First-principles data

PET-OMAD-S (machine-learned potential) run on CdIn2TeSSe2 [P1] finished: shear modulus (Hill average) = 14.94 GPa, Young's modulus (Hill average) = 38.00 GPa, highest zone-centre vibration of the computed cell = 289.7 cm⁻¹, energy of mixing from CdIn2S2Se2 and CdIn2Te2Se2 in the C2 structure = 2.794 meV/atom, Poisson's ratio (Hill average) = 0.272, longitudinal speed of sound in a polycrystal = 2.980 km/s
AM05 run on SnHgPb₂S₄ [Pmm2, orthorhombic] (remark: doubtful: it includes the strain energy of another functional's geometry) finished: formation energy = -0.32 eV per atom
DFT-r2SCAN run on Heusler SnCuRh₂ (remark: without LO-TO splitting) finished: highest zone-center phonon frequency = 210 cm⁻¹
PET-OMat-S (machine-learned potential) run on In₅PdCa [P4/mmm, tetragonal] finished: bulk modulus = 47 GPa